Calculated properties

KSH (space group P21/m); HSEsol; net magnetic moment μ 0.00 Bohr magnetons per atom
body-centered cubic Nb; r2SCAN; net magnetic moment μ 0.00 Bohr magnetons per atom
WYSbO6 (space group P212121); HSE06; net magnetic moment μ 0.00 Bohr magnetons per atom
InHfSc3SrCON (space group Cmcm); r2SCAN (remark: the magnetic order is undecided); net magnetic moment μ 0.04 Bohr magnetons per atom
AlAcF6 (space group R-3); r2SCAN; net magnetic moment μ 0.00 Bohr magnetons per atom
Ti9SnS16 (space group P-3m1); r2SCAN; net magnetic moment μ 0.00 Bohr magnetons per atom
Ti3Bi3O11 (space group Pn-3); r2SCAN; net magnetic moment μ 0.00 Bohr magnetons per atom
GaCu11Sr3RbO16 (space group Cm); HSE06; net magnetic moment μ 0.03 Bohr magnetons per atom
ZrCuCsS3 (space group Cmcm); r2SCAN; net magnetic moment μ 0.00 Bohr magnetons per atom
Re4MoCa3O20 (space group Cc); r2SCAN; net magnetic moment μ 0.00 Bohr magnetons per atom
CdSiTe3 (space group I-42d); r²SCAN+rVV10; net magnetic moment μ 0.00 Bohr magnetons per atom
CuFeS2 (space group P-4m2); r2SCAN; net magnetic moment μ 0.00 Bohr magnetons per atom
AlZr2GeSi2 (space group Amm2); r2SCAN; net magnetic moment μ 0.00 Bohr magnetons per atom
Bi4Ba10O3 (space group I4/mmm); r²SCAN+rVV10; net magnetic moment μ 0.00 Bohr magnetons per atom
MgCa3Te4 (space group I4/mmm); r2SCAN; net magnetic moment μ 0.00 Bohr magnetons per atom
Tl2W3O12 (space group C2/c); r²SCAN+U; net magnetic moment μ 0.00 Bohr magnetons per atom